At the rev-vdW-DF2 level, the reaction Rh(Me-amd)* + H* → Rh* + HMe-amd* on Al/Rh-terminated RhAl(110) (HMe-amd: N,N'-dimethylacetamidine, Me-amd: N,N'-dimethylacetamidinate) (remark: this method puts whole depositions too far uphill) shows a reaction energy (each species adsorbed separately) of 0.41 eV.

At the transition-state theory on r2SCAN-D4//ωB97M-V level, the gas-phase reaction Zr(OMe)3(OiPr) → ZrH(OMe)3 + Me2CO (remark: not checked against measurements; the saddle lies below the separated products) shows a log10 of the high-pressure rate constant in s⁻¹ (200 °C) of -6.7, a log10 of the high-pressure rate constant in s⁻¹ (300 °C) of -3.2 and a log10 of the high-pressure rate constant in s⁻¹ (400 °C) of -0.7.

At the DFT-PBEsol level, rock salt AlN with Zn on 12.5% of the cation sites and Si on 12.5% of the cation sites (stress-free, one quasi-random Al36Zn6Si6N48 cell) (remark: not checked against measurements) shows a lattice constant a of 4.061 Å.

According to rev-vdW-DF2//r2SCAN+rVV10, the reaction [C2F3O2]* + Ru(tmm)(CO)3 → [C2F3O2]Ru(tmm)(CO)2* + CO (Ru(tmm)(CO)3 = tricarbonyl(trimethylenemethane)ruthenium) at a full inhibitor layer of CF3COOH (bound by CF3COOH → C2O2F3* + ½ H2; 5.6 per nm²), less one molecule per cell, on bare TiN(100) (1.78 nm² cell) (remark: not checked against measurements; from a constrained structure, not a true saddle; its electronic state is in doubt) has an activation barrier (from the adsorbed state) of 5.57 eV.

According to LAK on r2SCAN geometries, bulk SiGe (F-43m) in which 3.12% of the germanium sites are occupied by indium (impurity density 7.3×10²⁰ cm⁻³) (long-range-ordered alloy, regularly spaced neutral dopants, constrained to the pristine r2SCAN cell, no SO coupling) (remark: not checked against measurements) has a shift of the valence band edge on doping (aligned at the host's cores) of 0.171 eV, a spectral weight kept by the valence band edge of 89 %, a share of the valence band edge on In of 6.2 %, a shift of the conduction band edge on doping (aligned at the host's cores) of 0.056 eV, a spectral weight kept by the conduction band edge of 98 % and a share of the conduction band edge on In of 1.1 %.

According to rev-vdW-DF2//r2SCAN+rVV10, the etch step (*O)SiF3 + NH3(g) → *OH + SiF3(NH2)(g) (NH3 breaking the last Si-O back bond; once the site has reacted with 1 HF) on geminal-silanol-terminated α-quartz SiO<sub>2</sub>(0001) (9.7 OH nm⁻²) (1.44 nm² slab model) (remark: r2SCAN+rVV10 missed its lab check on barriers; a better way to the gas may need less; a higher saddle may lie on the way) has an overall barrier (largest rise from any state to a later one, desorption included) of 1.49 eV.

At the scalar-relativistic r2SCAN level, a pair of neutral As and La atoms in vacuum (interaction energy as a fraction of the bare internuclear repulsion, lowest state identified) (remark: not checked against measurements) shows a screening function (0.3 Å apart) of 0.120, a screening function (0.35 Å apart) of 0.0949, a screening function (0.4 Å apart) of 0.0745, a screening function (0.45 Å apart) of 0.0590, a screening function (0.5 Å apart) of 0.0478 and a screening function (0.6 Å apart) of 0.0326.

According to ωB97M-V/SMD//B3LYP-D4, Ge-Si bond oxidation in an aqueous medium with H<sub>2</sub>O<sub>2</sub> as the oxidizing agent (SiGe represented by a GeH<sub>2</sub>(SiH<sub>3</sub>)-SiH<sub>3</sub> cluster) (stepwise oxidation mechanism, 3 additional explicit waters, etchant concentration 1 mol/L) (remark: this method missed its lab check; in ωB97M-V/SMD it lies below a neighboring minimum, so is no barrier from that side) has a Gibbs energy of the first transition state relative to the separated reactants (Si-O forms and 2 H transfers, 25 °C) of 100.4 kJ/mol.

At the HSE06 on r2SCAN geometries level, an O atom (bonded to 1 In and 2 Ga; 3.13 Å from the defect) at an O vacancy holding two H (charge +2; as one H on metal and a hydroxyl; the missing O was bonded to 2 In and 2 Zn; nearest metals In at 2.0 Å, In at 2.2 Å, Zn at 2.2 Å, Zn at 2.3 Å and Ga at 3.4 Å) in amorphous InGaZnO4 of low density (5.24 g/cm³) (remark: such values missed their lab check; a learned potential made the glass) shows a quadrupole coupling C_Q of ¹⁷O of 5.35 MHz.

At the r2SCAN ΔSCF level, a Ga atom (neighbours O at 1.84, 1.85 and 1.87 Å; H at 1.56 Å; nearest metal Ga at 2.96 Å; 1.56 Å from the defect) at an O vacancy holding two H (charge 0; as two H on metals; the missing O was bonded to 4 Ga; nearest metals Ga at 1.6 Å, Ga at 2.1 Å, Ga at 2.3 Å, Ga at 2.3 Å and Ga at 3.2 Å) in amorphous In-Ga oxide (In:Ga = 1:2) (remark: not checked against measurements; a learned potential made the glass) shows a core-level Ga 2p binding-energy shift (relative to its element's mean in the defect-free film) of -0.14 eV.

According to ωB97M-V//ωB97X-D3(BJ), gaseous HfMeCl2 (name: dichloro(methyl)hafnium) has a Hf 5d share of the orbital emptied by vertical ionization of 64 %, a Hf 6s share of the orbital emptied by vertical ionization of 29 %, a share of the orbital emptied by vertical ionization that lies outside the free atoms' occupied shells of 7 % and a root-mean-square radius of the orbital emptied by vertical ionization of 1.6 Å.

According to PBEsol on rescaled r2SCAN geometries, Br trapped at a vacancy of Al in CuAl2 [I4/mcm] (Br next to 6 Al and 4 Cu, including the vacancy's formation, Br taken from Br2 gas, removed Al referred to the pure element) (remark: not checked against measurements) has a solution energy (without zero-point energy) of 1.68 eV and a solution energy (with zero-point energy from r2SCAN) of 1.70 eV.